{"compound": "Al2BiP", "space_group": "No. 122", "method": "r2SCAN meta-GGA", "calculated band gap [eV]": 1.20}
{"compound": "Li2Ba3Te2F4", "space_group": "No. 139", "method": "HSEsol", "calculated band gap [eV]": 3.36}